{"compound": "Cs4Mn3O15V4", "space_group": "C2/m", "method": "r²SCAN+U", "total magnetic moment per atom [μB per atom]": 0.00}